First-principles data

Compound & Case & Functional & Remark & Initial-state Zn 1s binding-energy shift (relative to its element's mean in the defect-free film) [eV] & Initial-state Zn 1s binding-energy shift (relative to the same atom without the defect) [eV] \\
\hline
InGaZnO$_{4}$ in the amorphous state & Zn atom (bonded to 4 O; 3.60 Å from the defect) at interstitial H (charge +1; as a hydroxyl; nearest metals Ga at 2.5 Å, Zn at 2.5 Å, Zn at 2.5 Å, Zn at 2.6 Å and Ga at 3.0 Å) & r²SCAN & not checked against measurements; a learned potential made the glass; without the cell's charged background, about 0.2 eV higher per unit of positive charge; with the core hole its sign may differ & 0.08 & 0.03 \\